Simulation summary

ScInGaAlO$_{6}$ (R3), (0001) plane strained biaxially by -1.5% by GGA-PBE -> strain-induced change in total energy 6.620 meV per atom, mean in-plane normal stress in the tension-positive convention -6.368 GPa
PtNi$_{3}$Ge$_{2}$Si$_{2}$ (Pm) by r²SCAN -> density of electronic states g(E) within roughly 0.2 eV on either side of the Fermi level 0.287 states/eV per atom
alpha-MoTe$_{2}$, P = 1 GPa by LDA -> average electron effective mass 0.43 m0
GeSi$_{2}$ (I-4m2) by PET-OMat-S (machine-learned potential) -> lowest optical-branch frequency at the BZ center (negative for an imaginary mode) 102.7 cm^-1
EuPb$_{3}$ (P4/mmm) by LDA -> computed band gap 0.00 eV
Si2GeO6 (C222), +1% biaxial strain in the (010) plane by r²SCAN -> lattice parameter along the a axis 5.171 angstrom, unit cell dimension b 8.913 angstrom, cell parameter along the c axis 5.714 angstrom, D$_{calc}$ 2.835 g cm⁻³, average nearest-neighbour interatomic distance 1.627 angstrom, smallest first-neighbour distance of silicon 1.613 angstrom
Na2Pt (P63/mmc), +1% biaxial strain in the (10-10) plane by LDA -> lowest optical-branch frequency at the BZ center (negative for an imaginary mode) -51.20 cm^-1
KInSe2 (P-4m2) by GGA-PBEsol -> lowest optical-branch frequency at the BZ center (negative for an imaginary mode) 37.59 cm^-1
ordered Sc$_{0.5}$Al$_{0.5}$N (P3m1) by PBE0 -> computed band gap 5.30 eV
LiCr$_{3}$O$_{8}$ (Pnnm), without spin polarization by revTPSS (remark: doubtful: it includes the strain energy of another functional's geometry) -> total energy with respect to the ferromagnetically initialized calculation 373.9 meV per Cr atom
RuCoCuAl3 (Amm2), -1.2% uniaxial strain along [100] by GGA-PBE -> density of electronic states g(E) within roughly 0.2 eV on either side of the Fermi level 0.433 states/eV per atom, spin polarisation near the Fermi level -2.25 %, largest atomic spin magnetic moment 0.377 μ_B, strain-induced change in total energy 0.960 meV per atom, uniaxial stress (+ tensile, − compressive) -1.809 GPa
ordered Hf$_{0.75}$Zr$_{0.25}$O$_{2}$ (P-4m2), (100) plane strained biaxially by -1.5% by PET-MAD-S 1.6 (machine-learned potential) -> average volume per atom 10.9 Å3/atom
ordered Ge$_{1.5}$Si$_{1.5}$N$_{4}$ (Cc) by HSE06@PBE -> computed lowest direct bandgap 4.701 eV
thenardite-type Ag$_{2}$SO$_{4}$, (100) plane strained biaxially by -2% by PET-OMAD-S+D3(BJ) (machine-learned potential) -> strain-induced change in total energy 3.010 meV per atom, mean in-plane normal stress in the tension-positive convention -1.851 GPa
Ba$_{2}$TiPbO$_{6}$ (Amm2), (100) plane strained biaxially by +3.6% by GGA-PBEsol -> maximum distance from Ti to its first-shell neighbors 1.903 angstrom, relative change in the (100) interplanar spacing -2.461 %
CuAlW$_{2}$O$_{8}$ (P2) by MACE-MPA-0 (machine-learned potential) -> average volume per atom 11.0 Å3/atom
delafossite YCuO$_{2}$ (R-3m), +0.5% uniaxial strain parallel to [0001] by GGA-PBE -> average volume per atom 15.8 Å3/atom
Al2YLuO6 (P-3m1, #164) by GGA-PBE -> average volume per atom 11.8 Å3/atom
CaZn$_{2}$P$_{2}$ (P-3m1), under biaxial strain of +2% in the (0001) plane, other dimensions fixed by LDA -> directional harmonic mean hole mass ⟨1/m$_{h}$*⟩⁻¹ 0.233 m0, strain-induced change in total energy 9.113 meV per atom, mean in-plane normal stress in the tension-positive convention 3.858 GPa
NiBr$_{2}$ (R-3m) by rev-vdW-DF2 -> magnetic moment 0.67 μB per atom
ordered Ge$_{0.25}$Si$_{0.75}$ (Pmma) by HSEsol -> computed band gap 0.97 eV
CaMgH$_{4}$ (P2$_{1}$/m), (010) plane strained biaxially by -1.5% by PET-OMat-S (machine-learned potential) -> strain-induced change in total energy 1.221 meV per atom, mean in-plane normal stress in the tension-positive convention -1.218 GPa
HfSn$_{2}$N$_{4}$ (Pm) by GGA-PBE (remark: doubtful) -> directional harmonic mean hole mass ⟨1/m$_{h}$*⟩⁻¹ 1.502 m0
PbZnSe2 (P-6m2) by rev-vdW-DF2 -> average nearest-neighbour interatomic distance 2.587 angstrom, lattice parameter along the a axis 4.039 angstrom, mean distance between the selenium site and the 3 closest atoms 2.590 angstrom